1. a-SiO₂ surface, F surface density 4.1 nm⁻², ligand transfer F* + SOCl2 → Cl* + SOFCl, which hands Cl to a top Si atom (originally bonded to 3 O and 1 F), 1.45 nm² cell: ωB97M-V//r2SCAN+rVV10 (remark: not checked against measurements; one patch of a glass that a learned potential made; the surface is metastable, as it has a lower form) pre-reaction adsorption energy, negative for a bound state -0.50 eV, net reaction energy including product desorption, relative to the separated reactants 0.39 eV, E(adsorbed products) − E(separated reactants) -0.05 eV, desorption energy of the gaseous reaction product 0.44 eV
2. hexagonal Hf in P6₃/mmc, Pd impurity: PBEsol on r2SCAN geometries (remark: the same calculation in r2SCAN missed its lab check) activation energy for interstitial diffusion at equilibrium, referenced to the most stable site 2.40 eV